Calculated properties

ordered BaSe0.25S0.25Te0.5 in Pmm2
functional: PBEsol+D3(BJ)
orientationally averaged effective hole mass (harmonic average): 0.424 m_e

silver iridium fluoride (Ag2IrF6) in P-31m, substitutional Pb on the Ag site, 1 in every 6 substituted
functional: DFT (PBEsol)
substitutional energy: -2.78 eV

ordered Mg0.5Cd0.5Te in C2/m, (010) face, 8.4 Å thick layer
functional: DFT-LDA
remark: doubtful: the gap is so narrow that the bands may be crossed or inverted
theoretical band gap: 0.06 eV

barium scandium oxide (Ba3Sc4O9) in R-3m, substitutional Rb on the Ba site (9-fold site), 8.33% Rb substitution
functional: r2SCAN meta-GGA
remark: doubtful: the moment doesn't fit the electron count, so bands are partly filled on this k-mesh
net magnetic moment of the simulation cell (spin only): 0.827 Bohr magnetons
maximum local spin moment: 0.047 Bohr magnetons

BaSr2Cu intermetallic in R3m
functional: HSE06 hybrid DFT
density of states within about 0.4 eV of the Fermi energy: 0.893 states/eV per atom

kesterite ZnCu2GeTe4, substitutional B on the Ge site, 1 in every 4 substituted
functional: r2SCAN meta-GGA
lattice constant a: 5.950 Å
lattice parameter c: 11.91 Å
mean distance between the dopant and its 4 nearest neighbours: 2.337 Å
change in cell volume per atom: -3.050 %

CaZr4Zn5 intermetallic in P4/mmm
functional: PET-OMAD-S (machine-learned potential)
formation enthalpy: -0.27 eV/atom

PtSn2S2Se4 in P3m1, neutral Se-site vacancy (site 2 of 4), 36 atoms per supercell
functional: HSE06 hybrid DFT
theoretical largest gap near EF: 0.548 eV
theoretical E_LUMO − E_HOMO: 0.548 eV

Sr2SnSb2 in P4/mbm, (100) surface, 4.1 Å film
functional: DFT-LDA
vacuum work function: 3.89 eV

γ-molybdenum monocarbide, substitutional Ga on the Mo site, 1 in every 18 substituted
functional: r2SCAN meta-GGA
lattice constant a: 2.920 Å
lattice parameter c: 2.809 Å
mean distance between the dopant and its 6 nearest neighbours: 2.289 Å
change in cell volume per atom: 0.302 %

ordered SrZn2In0.5Al1.5 in C222, substitutional Li on the Zn site (site 2 of 3), 1 in every 12 substituted
functional: r2SCAN meta-GGA
density of states within about 0.4 eV of the Fermi energy: 0.379 states/eV per atom

niobium telluride (Nb2Te) in P4/nmm, substitutional I on the Te site, 1 in every 8 substituted
functional: vdW-DF3-opt1
remark: doubtful: it includes the strain energy of another functional's geometry
substitutional energy: 0.37 eV

platinum nickel germanide (PtNiGe2) in P21/m, (010) face, 5.4 Å thick layer
functional: HSE06 hybrid DFT
vacuum work function: 4.69 eV

HfAu5 intermetallic in Cmmm, (010) face, 6.0 Å thick layer
functional: vdW-DF-C09
remark: doubtful: it includes the strain energy of another functional's geometry
γ_surf: 1.61 J/m²

RbCs2OCl in Cmcm, substitutional P on the O site, 1 in every 6 substituted
functional: DFT (PBEsol)
net magnetic moment of the simulation cell (spin only): 1 Bohr magnetons
maximum local spin moment: 0.686 Bohr magnetons

TiIrAl2 in I-4m2, (100) surface, 11.7 Å film
functional: rVV10
density of states within about 0.2 eV of the Fermi energy: 0.527 states/eV per atom

scandium palladium antimonide (Sc3Pd12Sb) in P4/mmm, neutral Pd-site vacancy (site 1 of 5), 32 atoms per supercell
functional: GAM
density of states within about 0.4 eV of the Fermi energy: 0.382 states/eV per atom

MgTiNi4 intermetallic in F-43m, substitutional Au on the Ni site, 1 in every 16 substituted
functional: optB88-vdW
remark: doubtful: it includes the strain energy of another functional's geometry
substitutional energy: 0.52 eV

tungsten titanium oxide (WTi3O8) in C2
functional: r2SCAN meta-GGA
density of states within about 0.4 eV of the Fermi energy: 0.417 states/eV per atom
DOS spin polarization near EF: 65.56 %
maximum local spin moment: 0.362 Bohr magnetons

Mg3Y3Rh2Zn intermetallic in P31m, substitutional Hf on the Y site, 1 in every 9 substituted
functional: DFT (PBEsol)
density of states within about 0.4 eV of the Fermi energy: 0.657 states/eV per atom

Ge2Ga2Bi2SeS in Pm
functional: HSE06+D3
volume: 28.1 Å³/atom

iron palladium oxide (FePd2O6), substitutional Pt on the Pd site in a sheet, 1 in every 8 substituted
functional: HISS
remark: doubtful: the result may owe much to the strain of another method's geometry
net magnetic moment of the simulation cell (spin only): 10 Bohr magnetons
maximum local spin moment: 3.539 Bohr magnetons

anti-B-sesquioxide-type magnesium nitride in C2/m, neutral N-site vacancy (site 2 of 3), Mg-rich environment, 45 atoms per supercell
functional: r2SCAN meta-GGA
E_form: 2.24 eV

YHBrI in P-3m1
functional: HSE06+D3
remark: doubtful: differences from other cells or methods may come from unequal k-meshes, smearings or other settings
conduction-band effective mass: 0.84 m_e